With MACE-MPA-0 (machine-learned potential), we obtain for the Ca-Sc-Pt compound CaSc₂Pt₃ [P4/mmm] an elastic stiffness coefficient c44 of 38.09 GPa, a Voigt-Reuss-Hill Poisson ratio ν_VRH of 0.325, a longitudinal sound velocity v_l (polycrystalline) of 3.683 km/s, a transverse sound velocity v_t of the polycrystalline aggregate of 1.874 km/s and a Debye temperature Θ_D from the average sound velocity of 233.7 K.
Calculations on Al1 N4 P1 Zn2 [I4̄] with PET-OMAD-S (machine-learned potential) yield an elastic stiffness coefficient c44 of 147.9 GPa, a Voigt-Reuss-Hill Poisson ratio ν_VRH of 0.264, a longitudinal sound velocity v_l (polycrystalline) of 8.271 km/s, a transverse sound velocity v_t of the polycrystalline aggregate of 4.680 km/s and a Debye temperature Θ_D from the average sound velocity of 710.6 K.
Calculations on Ti3WAl2 [P-3m1] with HSE06 hybrid DFT yield an elastic stiffness coefficient c44 of 81.97 GPa, a Voigt-Reuss-Hill Poisson ratio ν_VRH of 0.260, a longitudinal sound velocity v_l (polycrystalline) of 6.468 km/s, a transverse sound velocity v_t of the polycrystalline aggregate of 3.684 km/s and a Debye temperature Θ_D from the average sound velocity of 485.8 K.
With PET-OMat-S (machine-learned potential), we obtain for lead cadmium sulfide (Pb₄CdS₅) [I4/m] an elastic stiffness coefficient c44 of 15.81 GPa, a Voigt-Reuss-Hill Poisson ratio ν_VRH of 0.311, a longitudinal sound velocity v_l (polycrystalline) of 3.462 km/s, a transverse sound velocity v_t of the polycrystalline aggregate of 1.814 km/s and a Debye temperature Θ_D from the average sound velocity of 204.0 K.
With SevenNet-l3i5 (machine-learned potential), we obtain for niobium molybdenum nitride (NbMoN) [P4/nmm] an elastic stiffness coefficient c44 of 101.4 GPa, a Voigt-Reuss-Hill Poisson ratio ν_VRH of 0.334, a longitudinal sound velocity v_l (polycrystalline) of 6.810 km/s, a transverse sound velocity v_t of the polycrystalline aggregate of 3.398 km/s and a Debye temperature Θ_D from the average sound velocity of 485.2 K.
With PET-OMat-S (machine-learned potential), we obtain for C4 Ge1 Mo1 W2 [P3m1] an elastic stiffness coefficient c44 of 33.29 GPa, a Voigt-Reuss-Hill Poisson ratio ν_VRH of 0.393, a longitudinal sound velocity v_l (polycrystalline) of 5.371 km/s, a transverse sound velocity v_t of the polycrystalline aggregate of 2.258 km/s and a Debye temperature Θ_D from the average sound velocity of 325.1 K.
With DFT (PBEsol), we obtain for O1 Sc2 Si2 Sr2 [I4/mmm] an elastic stiffness coefficient c44 of 37.09 GPa, a Voigt-Reuss-Hill Poisson ratio ν_VRH of 0.200, a longitudinal sound velocity v_l (polycrystalline) of 5.855 km/s, a transverse sound velocity v_t of the polycrystalline aggregate of 3.586 km/s and a Debye temperature Θ_D from the average sound velocity of 421.9 K.
Calculations on LuAgSeTe [R-3m] with PET-OMat-S (machine-learned potential) yield an elastic stiffness coefficient c44 of 25.01 GPa, a Voigt-Reuss-Hill Poisson ratio ν_VRH of 0.369, a longitudinal sound velocity v_l (polycrystalline) of 3.161 km/s, a transverse sound velocity v_t of the polycrystalline aggregate of 1.442 km/s and a Debye temperature Θ_D from the average sound velocity of 162.1 K.
With PET-MAD-S 1.6 (machine-learned potential), we obtain for tantalum ruthenium antimonide (TaRu₂Sb) [P4/mmm] an elastic stiffness coefficient c44 of 32.38 GPa, a Voigt-Reuss-Hill Poisson ratio ν_VRH of 0.373, a longitudinal sound velocity v_l (polycrystalline) of 4.644 km/s, a transverse sound velocity v_t of the polycrystalline aggregate of 2.092 km/s and a Debye temperature Θ_D from the average sound velocity of 278.4 K.
With PET-OMat-S (machine-learned potential), we obtain for zirconium platinum silicide (ZrPt₃Si₂) [P6/mmm] an elastic stiffness coefficient c44 of 28.02 GPa, a Voigt-Reuss-Hill Poisson ratio ν_VRH of 0.395, a longitudinal sound velocity v_l (polycrystalline) of 4.424 km/s, a transverse sound velocity v_t of the polycrystalline aggregate of 1.842 km/s and a Debye temperature Θ_D from the average sound velocity of 244.2 K.
Calculations on hafnium titanium phosphide (Hf₂Ti₂P) [P3̄m1] with DFT (PBEsol) yield an elastic stiffness coefficient c44 of 58.43 GPa, a Voigt-Reuss-Hill Poisson ratio ν_VRH of 0.385, a longitudinal sound velocity v_l (polycrystalline) of 4.195 km/s, a transverse sound velocity v_t of the polycrystalline aggregate of 1.816 km/s and a Debye temperature Θ_D from the average sound velocity of 230.7 K.
With MACE-MPA-0 (machine-learned potential), we obtain for nickel boride (NiB₄) [R3̄m] an elastic stiffness coefficient c44 of 154.7 GPa, a Voigt-Reuss-Hill Poisson ratio ν_VRH of 0.254, a longitudinal sound velocity v_l (polycrystalline) of 9.351 km/s, a transverse sound velocity v_t of the polycrystalline aggregate of 5.373 km/s and a Debye temperature Θ_D from the average sound velocity of 913.6 K.
With MACE-MPA-0 (machine-learned potential), we obtain for magnesium platinum oxide (MgPtO₃) [R3c] an elastic stiffness coefficient c44 of 89.09 GPa, a Voigt-Reuss-Hill Poisson ratio ν_VRH of 0.318, a longitudinal sound velocity v_l (polycrystalline) of 5.761 km/s, a transverse sound velocity v_t of the polycrystalline aggregate of 2.974 km/s and a Debye temperature Θ_D from the average sound velocity of 448.2 K.
With MACE-MPA-0 (machine-learned potential), we obtain for C3 Si2 Ti1 [P3m1] an elastic stiffness coefficient c44 of 80.96 GPa and a Voigt-Reuss-Hill Poisson ratio ν_VRH of 0.276.
With PET-MAD-S 1.6 (machine-learned potential), we obtain for zirconium germanide (Zr₂Ge) [P4/nmm] an elastic stiffness coefficient c44 of 48.64 GPa and a Voigt-Reuss-Hill Poisson ratio ν_VRH of 0.334.
With PET-OMat-S (machine-learned potential), we obtain for In1 S1 Sb1 Sn1 [R3m] an elastic stiffness coefficient c44 of 14.86 GPa, a Voigt-Reuss-Hill Poisson ratio ν_VRH of 0.295, a longitudinal sound velocity v_l (polycrystalline) of 2.891 km/s, a transverse sound velocity v_t of the polycrystalline aggregate of 1.559 km/s and a Debye temperature Θ_D from the average sound velocity of 163.3 K.
Calculations on Ba2ScBiO6 [R-3] with r2SCAN meta-GGA (remark: doubtful: the cell is unstable against strain in DFT) yield an elastic stiffness coefficient c44 of 89.63 GPa, a Voigt-Reuss-Hill Poisson ratio ν_VRH of 0.235, a longitudinal sound velocity v_l (polycrystalline) of 6.026 km/s, a transverse sound velocity v_t of the polycrystalline aggregate of 3.546 km/s and a Debye temperature Θ_D from the average sound velocity of 477.3 K.
Calculations on Ge1 Pb2 Sn2 [R3̄m] with PET-MAD-S 1.6 (machine-learned potential) yield an elastic stiffness coefficient c44 of 17.07 GPa, a Voigt-Reuss-Hill Poisson ratio ν_VRH of 0.307, a longitudinal sound velocity v_l (polycrystalline) of 3.073 km/s, a transverse sound velocity v_t of the polycrystalline aggregate of 1.621 km/s and a Debye temperature Θ_D from the average sound velocity of 164.8 K.
With PET-OMAD-S (machine-learned potential), we obtain for Ti3Ru2Zn [P4/mmm] an elastic stiffness coefficient c44 of 82.89 GPa, a Voigt-Reuss-Hill Poisson ratio ν_VRH of 0.283, a longitudinal sound velocity v_l (polycrystalline) of 5.921 km/s, a transverse sound velocity v_t of the polycrystalline aggregate of 3.255 km/s and a Debye temperature Θ_D from the average sound velocity of 443.7 K.
Calculations on cesium rubidium calcium antimonide (CsRbCa₂Sb₂) [P4mm] with MACE-MPA-0 (machine-learned potential) yield an elastic stiffness coefficient c44 of 7.94 GPa, a Voigt-Reuss-Hill Poisson ratio ν_VRH of 0.268, a longitudinal sound velocity v_l (polycrystalline) of 3.027 km/s, a transverse sound velocity v_t of the polycrystalline aggregate of 1.705 km/s and a Debye temperature Θ_D from the average sound velocity of 162.9 K.
Calculations on Ge1 In1 N2 Ta4 [P6̄m2] with PET-OMat-S (machine-learned potential) yield an elastic stiffness coefficient c44 of 104.8 GPa, a Voigt-Reuss-Hill Poisson ratio ν_VRH of 0.302, a longitudinal sound velocity v_l (polycrystalline) of 4.439 km/s, a transverse sound velocity v_t of the polycrystalline aggregate of 2.364 km/s and a Debye temperature Θ_D from the average sound velocity of 318.7 K.
With MACE-MPA-0 (machine-learned potential), we obtain for the Hf-Zr-Mo-Co compound HfZrMoCo [P4mm] an elastic stiffness coefficient c44 of 40.93 GPa, a Voigt-Reuss-Hill Poisson ratio ν_VRH of 0.341, a longitudinal sound velocity v_l (polycrystalline) of 4.755 km/s, a transverse sound velocity v_t of the polycrystalline aggregate of 2.338 km/s and a Debye temperature Θ_D from the average sound velocity of 302.2 K.
With PET-OMat-S (machine-learned potential), we obtain for silver strontium phosphide (Ag₄SrP₂) [R3̄m] an elastic stiffness coefficient c44 of 21.27 GPa, a Voigt-Reuss-Hill Poisson ratio ν_VRH of 0.352, a longitudinal sound velocity v_l (polycrystalline) of 3.733 km/s, a transverse sound velocity v_t of the polycrystalline aggregate of 1.782 km/s and a Debye temperature Θ_D from the average sound velocity of 219.3 K.
Calculations on sodium thallium aluminum fluoride (NaTl₂AlF₆) [Fm3̄m] with DFT (PBEsol) yield an elastic stiffness coefficient c44 of 20.41 GPa, a Voigt-Reuss-Hill Poisson ratio ν_VRH of 0.322, a longitudinal sound velocity v_l (polycrystalline) of 3.462 km/s, a transverse sound velocity v_t of the polycrystalline aggregate of 1.775 km/s and a Debye temperature Θ_D from the average sound velocity of 244.0 K.